DFT results

1. Gd2RhGa4Ge2 [I4/mmm]: r2SCAN 5d-projected electron count per Gd site in the occupied bands 2.3, occupied Gd 5d band center relative to the Fermi level -2.66 eV, 4f-projected electron count per Gd site in the occupied bands 7.1, occupied Gd 4f band center relative to the Fermi level -5.31 eV, 4d-projected electron count per Rh site in the occupied bands 8.4, occupied Rh 4d band center relative to the Fermi level -3.21 eV
2. LaGe [Pnma]: r2SCAN volume scaling exponent of the magnetic moment 0.81, B 67.1 GPa
3. Fe7Sb10O18Cl8 [P-1]: r2SCAN+U+rVV10 opposite-spin valence band edge below the VBM 0.31 eV, opposite-spin conduction band edge above the CBM 0.08 eV
4. ZrSiSe [P4/nmm]: r2SCAN incompressibility 73 GPa [measured: bulk modulus = 80 GPa (tetragonal P4/nmm, 298 K, Birch-Murnaghan fit, B0' = 16, high-pressure synchrotron XRD)]
5. Mg2FeIrGe2 [Ibam]: r2SCAN Fe–Ge nearest-neighbor distance 2.47 Å, Ir–Ge nearest-neighbor distance 2.55 Å, Mg–Ge nearest-neighbor distance 2.74 Å
6. CuCdCl4 [C2/c]: r2SCAN+U+rVV10 EFG tensor eigenvalue Vzz for Cu -14.9 ×10²¹ V/m², (Vxx − Vyy)/Vzz at the Cu site 0.15, unsigned quadrupole coupling constant (QCC) of Cu 79.1 MHz, maximum copper nuclear quadrupole resonance (NQR) frequency 39.7 MHz, EFG tensor eigenvalue Vzz for Cd -5.47 ×10²¹ V/m², (Vxx − Vyy)/Vzz at the Cd site 0.31
7. PdAuAl [P-62m]: r2SCAN (remark: metallic, and in good metals electrons carry most of the heat) B/G 3.49, longitudinal wave velocity 4.26 km/s, speed of sound (transverse waves) 1.94 km/s, Debye-averaged speed of sound 2.19 km/s, characteristic Debye temperature Θ 262 K, minimum lattice thermal conductivity 0.73 W m⁻¹ K⁻¹
8. Cs2FeSnBr6 [Immm]: r2SCAN+U+rVV10 VB1–VB2 splitting in the spin channel of the VBM 0.27 eV
9. BaPbBe2F8 [C2/m]: r2SCAN shifted to the HSE06 gap refractive index along the a axis at 589 nm 1.52, refractive index along the b axis at 589 nm 1.53, refractive index along c* at a wavelength of 589 nm 1.55
10. Rb4CeO4 [P-1]: r2SCAN 2p-projected electron count per O site in the occupied bands 5.0, occupied O 2p band center relative to the valence band maximum -1.12 eV
11. RaMgGe [P4/nmm]: r2SCAN calculated band gap Eg 0.00 eV
12. NaErMgCl6 [P-31c]: r2SCAN+rVV10 shifted to the HSE06 gap real part of the refractive index at 589 nm with the electric field perpendicular to c 1.73, refractive index n in the crystallographic c direction at λ = 589 nm 1.71